With r²SCAN+rVV10, we obtain for zinc hypophosphite (Zn(H2PO2)2) in Pmma, orthorhombic an E_f of -1.23 eV/atom.
With DFT (LDA), we obtain for rubidium lead fluoride (RbPbF3) in R3c, rhombohedral an E_f of -2.64 eV/atom.
With DFT-r2SCAN, we obtain for KAg2SbS4 in I-42m an E_f of -0.49 eV/atom.
Calculations on cubic barium fluoride with r²SCAN+rVV10 yield an E_f of -4.22 eV/atom. In the lab, it shows a formation enthalpy of -1207.1 kJ/mol (298 K).
Calculations on F2 Hg3 O2 in I213, cubic with r²SCAN+rVV10 yield an E_f of -0.90 eV/atom.
With DFT-r2SCAN, we obtain for B2 Os2 Rh1 Y1 in Cmmm, orthorhombic (NM calculation) an E_f of -0.52 eV/atom.
With r²SCAN+rVV10, we obtain for Ge1 Sb1 Zr1 in P4/nmm, tetragonal an E_f of -0.68 eV/atom.
With DFT-PBE, we obtain for Co3As in Pm-3m (no spin) an E_f of -0.01 eV/atom.
Calculations on Rh3PbB2 in R-3m with r²SCAN+rVV10 yield an E_f of -0.28 eV/atom.
Calculations on MoBS3 in P-3m1 with r²SCAN+D4 yield an E_f of -0.77 eV/atom.
With DFT-r2SCAN, we obtain for Cs1 S2 Y1 in R-3m, rhombohedral an E_f of -2.15 eV/atom.
With DFT-r2SCAN, we obtain for Ca1 Pd1 Y2 in Pnma, orthorhombic an E_f of -0.42 eV/atom.